DFT results

With r2SCAN+rVV10, we obtain for I4/mcm SrS2(001) on P63/mmc SrCuAs(10-10), fit 2 a work per unit area to separate the interface into two free surfaces of 1.43 J/m², a shortest interfacial contact distance of 2.30 Å and an interfacial dipole of 0.685 eV.

Calculations on P-31c Ti3O(0001) on P63/mmc CaIn2P2(0001) with r2SCAN+rVV10 (remark: this method failed a lab check: work of separation) yield a work per unit area to separate the interface into two free surfaces of 2.85 J/m².

Calculations on rhombohedral AlF3 (01-12) grown on tetragonal SnO2 (100) with r2SCAN+rVV10 yield a work per unit area to separate the interface into two free surfaces of 1.35 J/m², a shortest interfacial contact distance of 1.95 Å and an interfacial dipole of 2.04 eV.

Calculations on I4/mmm Y2BiO2(001) on I-4 Cu2ZnSnSe4(100) with r2SCAN+rVV10 (remark: this method failed a lab check: work of separation) yield a work per unit area to separate the interface into two free surfaces of 2.32 J/m².

Calculations on orthorhombic RuP2 (101) grown on rhombohedral LiCoO2 (10-14) with r2SCAN+rVV10 yield a work per unit area to separate the interface into two free surfaces of 1.63 J/m², a shortest interfacial contact distance of 1.68 Å and an interfacial dipole of 0.754 eV.

With r2SCAN+rVV10, we obtain for hexagonal Si3N4 (11-20) grown on TiO2 (100) (P42/mnm), lattice match 3 a work per unit area to separate the interface into two free surfaces of 2.23 J/m², a shortest interfacial contact distance of 1.63 Å and an interfacial dipole of 2.02 eV.

With r2SCAN+rVV10, we obtain for Fm-3m PbS(100) on I-42m Cu2HgSiTe4(001) a work per unit area to separate the interface into two free surfaces of 0.552 J/m², a shortest interfacial contact distance of 2.26 Å and an interfacial dipole of -0.617 eV.

Calculations on orthorhombic CaTiO3 (100) grown on tetragonal CuGaSe2 (110), lattice match 2 with r2SCAN+rVV10 yield a work per unit area to separate the interface into two free surfaces of 1.09 J/m² and a shortest interfacial contact distance of 1.90 Å.